Simulation summary

* Zn4SeTe3 (space group P3m1), neutral Zn vacancy (site 3 of 4), 32-atom cell, from the pure elements: r²SCAN (remark: doubtful) E<sub>f</sub> 2.4 eV
* Ga<sub>3</sub>FeLa<sub>3</sub>Ge<sub>2</sub> (space group P31m, no. 157), neutral gallium on the germanium site (GaGe), 27-atom host supercell, chemical potentials taken from the elemental phases: PBEsol (remark: doubtful: the cells may be in different spin or electronic states, so their differences needn't come from the stated change) E<sub>f</sub> 0.6 eV
* Pd<sub>12</sub>Ti<sub>3</sub>Y (space group P4/mmm, no. 123), neutral boron interstitial defect (B<sub>i</sub>), 32-atom host supercell, chemical potentials taken from the elemental phases: PET-OMat-S (machine-learned potential) E<sub>f</sub> 0.3 eV
* Pt<sub>3</sub>Te<sub>8</sub> (space group R-3, no. 148), neutral vacancy on the tellurium sublattice (VTe) (2-fold site), Te-rich limit, 33-atom supercell: SevenNet-0 (machine-learned potential) (remark: doubtful: it relaxed to a cell whose proportions differ from the given one's by over 8%) E<sub>f</sub> 0.6 eV
* β-KP<sub>2</sub>BiSe<sub>6</sub>, neutral selenium on the bismuth site (SeBi), 40-atom host supercell, chemical potentials taken from the elemental phases: MACE-MPA-0 (machine-learned potential) E<sub>f</sub> 1.7 eV
* NiFe<sub>3</sub>Mn<sub>3</sub> (space group R3m, no. 160), neutral manganese on the nickel site (MnNi), 28-atom host supercell, chemical potentials taken from the elemental phases: SevenNet-l3i5 (machine-learned potential) E<sub>f</sub> -0.1 eV
* InYSe<sub>2</sub> (space group R-3m, no. 166), neutral vacancy on the yttrium sublattice (VY), 28-atom host supercell, chemical potentials taken from the elemental phases: vdW-DF2 (remark: doubtful: it includes the strain energy of another functional's geometry) E<sub>f</sub> 6.3 eV
* GaPd<sub>2</sub>CaGe (space group P4/nmm, no. 129), neutral germanium on the palladium site (GePd) (4-fold site), 30-atom host supercell, chemical potentials taken from the elemental phases: r2SCAN+SOC (remark: doubtful: it includes the strain energy of another functional's geometry) E<sub>f</sub> 1.1 eV
* In6P5As (space group C2), neutral In vacancy (site 1 of 3), 36-atom cell, from the pure elements: PBEsol (remark: doubtful) E<sub>f</sub> 4.1 eV
* InPdCa (space group P31m, no. 157), neutral hydrogen interstitial defect (H<sub>i</sub>), 27-atom host supercell, chemical potentials taken from the elemental phases: r2SCAN+SOC (remark: doubtful: it includes the strain energy of another functional's geometry) E<sub>f</sub> -0.2 eV
* Ba<sub>2</sub>HgAsBi (space group Cc, no. 9), neutral hydrogen interstitial defect (H<sub>i</sub>), 30-atom host supercell, chemical potentials taken from the elemental phases: PET-MAD-S 1.6 (machine-learned potential) E<sub>f</sub> 0.5 eV
* AlZnPt<sub>2</sub>Co<sub>2</sub>Hf<sub>2</sub> (space group P-4m2, no. 115), neutral vacancy on the cobalt sublattice (VCo), 32-atom host supercell, chemical potentials taken from the elemental phases: SevenNet-0 (machine-learned potential) E<sub>f</sub> 0.2 eV
* GaAl4N5 (space group Cm), neutral Al vacancy (site 3 of 4), 50-atom cell, from the pure elements: SevenNet-l3i5 (machine-learned potential) E<sub>f</sub> 9.6 eV
* Sn<sub>3</sub>Sr<sub>5</sub> (space group Fmmm, no. 69), neutral vacancy on the strontium sublattice (VSr) (5-fold site), Sn-rich limit, 32-atom supercell: MACE-MPA-0 (machine-learned potential) E<sub>f</sub> 0.8 eV
* BaP<sub>2</sub>O<sub>4</sub>H<sub>4</sub> (space group P2/c, no. 13), neutral vacancy on the barium sublattice (VBa), 44-atom host supercell, chemical potentials taken from the elemental phases: rev-vdW-DF2 (remark: doubtful: it relaxed to a cell whose proportions differ from the given one's by over 8%) E<sub>f</sub> 11.2 eV
* Sr2Pt4Zn3Al (space group P-4m2), neutral Zn vacancy (4-fold site), 40-atom cell, from the pure elements: WC (remark: doubtful: it includes the strain energy of another functional's geometry) E<sub>f</sub> 1.8 eV
* SnYMg<sub>2</sub>N (space group P4/mmm, no. 123), neutral magnesium self-interstitial (Mg<sub>i</sub>), 30-atom host supercell, chemical potentials taken from the elemental phases: r2SCAN+SOC (remark: doubtful: it includes the strain energy of another functional's geometry) E<sub>f</sub> 3.5 eV
* AlHf<sub>2</sub>N MAX phase (space group P6<sub>3</sub>/mmc, no. 194), neutral aluminum on the hafnium site (AlHf), 32-atom host supercell, chemical potentials taken from the elemental phases: PBEsol E<sub>f</sub> 2.2 eV
* Hf2Zr2NbS10 (space group P-3m1), neutral Hf vacancy, 45-atom cell, from the pure elements: r2SCAN-L (remark: doubtful: it includes the strain energy of another functional's geometry) E<sub>f</sub> 7.5 eV
* PtPd3Ni4Si8 (space group Pm), neutral Pd vacancy (site 1 of 3), 32-atom cell, from the pure elements: PET-MAD-S 1.6 (machine-learned potential) E<sub>f</sub> 2.4 eV
* Fe<sub>2</sub>Te<sub>3</sub>Se (space group Pm, no. 6), neutral vacancy on the selenium sublattice (VSe), 24-atom host supercell, chemical potentials taken from the elemental phases: MS1 (remark: doubtful: it includes the strain energy of another functional's geometry) E<sub>f</sub> 3.2 eV
* MnWO4 (space group P-1), neutral Mn-on-W antisite, 36-atom cell, from the pure elements: HSE06 (remark: doubtful: it includes the strain energy of another functional's geometry) E<sub>f</sub> 1.8 eV
* Cu<sub>4</sub>ZrMg<sub>3</sub> (space group R-3m, no. 166), neutral vacancy on the magnesium sublattice (VMg) (8-fold site), 32-atom host supercell, chemical potentials taken from the elemental phases: PBEsol E<sub>f</sub> 2.0 eV
* La<sub>2</sub>BaO<sub>4</sub> (space group Cmcm, no. 63), neutral lanthanum on the barium site (LaBa), 28-atom host supercell, chemical potentials taken from the elemental phases: WC (remark: doubtful: it includes the strain energy of another functional's geometry) E<sub>f</sub> 0.1 eV
* KCsS (space group P4/nmm, no. 129), neutral vacancy on the cesium sublattice (VCs), 24-atom host supercell, chemical potentials taken from the elemental phases: MACE-MPA-0 (machine-learned potential) E<sub>f</sub> 1.4 eV
* Mo1 O4 P1 (space group Cmcm, #63), point defect Mo_i⁰, pure-element reservoirs, 48-atom supercell: PBEsol (remark: not the ground state; doubtful: the cell isn't fully relaxed) E<sub>f</sub> 4.1 eV
* Ca3Cu2Zn2Sb4 (space group P-3m1), neutral Zn-on-Sb antisite (4-fold site), 44-atom cell, from the pure elements: r²SCAN E<sub>f</sub> 1.9 eV
* HgCd<sub>7</sub>S<sub>6</sub>Te<sub>2</sub> (space group P3m1, no. 156), neutral vacancy on the tellurium sublattice (VTe) (site 2 of 2), 48-atom host supercell, chemical potentials taken from the elemental phases: r²SCAN E<sub>f</sub> 1.7 eV
* Pt<sub>3</sub>ZrMg<sub>2</sub> (space group P4/mmm, no. 123), neutral zirconium on the platinum site (ZrPt) (next to 8 Mg and 4 Pt), 24-atom host supercell, chemical potentials taken from the elemental phases: PBEsol E<sub>f</sub> 2.9 eV
* Ni<sub>5</sub>As<sub>2</sub> (space group C2/c, no. 15), neutral vacancy on the nickel sublattice (VNi) (13-fold site), Ni-rich limit, 28-atom supercell: SevenNet-l3i5 (machine-learned potential) E<sub>f</sub> 0.5 eV
* Al<sub>2</sub>Ti<sub>6</sub>P (space group P-62m, no. 189), neutral aluminum on the titanium site (AlTi) (14-fold site), 54-atom host supercell, chemical potentials taken from the elemental phases: LDA (remark: doubtful: it includes the strain energy of another functional's geometry) E<sub>f</sub> 0.2 eV
* YAuGa6 (space group P4/mmm), neutral Au vacancy, 32-atom cell, from the pure elements: PBEsol E<sub>f</sub> 0.8 eV